With r2SCAN+SOC, we obtain for tetragonal U2 W1 (I4/mmm, No. 139) a density of states within about 0.2 eV of the Fermi level of 2.165 states/eV per atom and a mean Fermi velocity of 2.134 10⁵ m/s.
With mBEEF, we obtain for monoclinic Ni5 S1 (C2/m, No. 12) (remark: doubtful: the cells may be in different spin or electronic states, so their differences needn't come from the stated change) a density of states within about 0.2 eV of the Fermi level of 1.051 states/eV per atom.
Calculations on Y2Co5P2 (P4/mmm) (-1.5% biaxial strain in the (001) plane) with optB86b-vdW yield a density of states within about 0.2 eV of the Fermi level of 0.620 states/eV per atom, a spin polarisation near the Fermi level of -17.36 % and a largest spin moment on one atom of 0.323 μB.
Calculations on orthorhombic As1 Ga1 In2 P2 (Immm, No. 71) (20 GPa) with r²SCAN yield a density of states within about 0.2 eV of the Fermi level of 0.408 states/eV per atom.
With AM05, we obtain for hexagonal Ag1 Au1 Ni1 Pd3 (P-6m2, No. 187) a density of states within about 0.2 eV of the Fermi level of 1.528 states/eV per atom, a spin polarisation near the Fermi level of -65.04 % and a largest spin moment on one atom of 0.732 μB.
With HSE, we obtain for tetragonal Cu1 Ti1 Zr2 (P4mm, No. 99) a density of states within about 0.2 eV of the Fermi level of 0.418 states/eV per atom and a mean Fermi velocity of 3.387 10⁵ m/s.
With HSE03, we obtain for cubic ordered Nb<sub>3</sub>In<sub>0.5</sub>Ga<sub>0.5</sub> (Pm-3, No. 200) (remark: doubtful: the cell's symmetry or starting geometry may have kept it from a lower structure) a density of states within about 0.2 eV of the Fermi level of 1.172 states/eV per atom.
With r²SCAN, we obtain for A15 Cr<sub>3</sub>Pt a density of states within about 0.2 eV of the Fermi level of 1.360 states/eV per atom.
With DFT-LDA, we obtain for hexagonal Ge2 In1 La6 (P-62m, No. 189) (fixed La<sub>6</sub>InSn<sub>2</sub> cell) a density of states within about 0.2 eV of the Fermi level of 1.279 states/eV per atom.
With GGA-PBEsol, we obtain for hexagonal Ga1 In2 Mg3 Sr3 (P-62m, No. 189) (fixed Ca<sub>3</sub>Mg<sub>3</sub>In<sub>2</sub>Ga cell) (remark: doubtful) a density of states within about 0.2 eV of the Fermi level of 0.607 states/eV per atom.
Calculations on tetragonal Ca1 Co1 P2 Rh1 (I-4m2, No. 119) (biaxial ε<sub>∥</sub> = +0.75%, (100) plane) with GGA-PBEsol yield a density of states within about 0.2 eV of the Fermi level of 0.632 states/eV per atom, a spin polarisation near the Fermi level of 14.65 %, a largest spin moment on one atom of 0.464 μB, an energy relative to the unstrained cell of 1.222 meV/atom and a mean in-plane stress, positive in tension of 1.904 GPa.
With DFT-LDA, we obtain for trigonal As1 B1 In3 P3 (P3m1, No. 156) a density of states within about 0.2 eV of the Fermi level of 0.067 states/eV per atom.